First-principles data

| compound | case | functional | remark | stable charge with the Fermi level at the CBM of 4H-SiC [e] |
|---|---|---|---|---|
| O vacancy with added 2 F near the interface of nitrided SiO2 on the polar faces of 4H-SiC | 0.6 Å into the amorphous SiO2 from interface 2, the C face, (000-1), of 4H-SiC against nitrided SiO2 | HISS | one site in one model; shallow levels aren't counted; its rebonding leaves an atom further out short of a bond; its depth differs with its charge | -2 |